clean Al(100) surface after uptake of 9.4 N atoms/nm², 1.27 nm² cell by r2SCAN+rVV10 (remark: a rebuilt layer, which a real surface needn't reach; from a provisional projection) -> mean N-Al ICOHP (added N bonded to 3 Al) -6.67 eV, mean N-Al bond order ICOBI (added N bonded to 3 Al) 0.82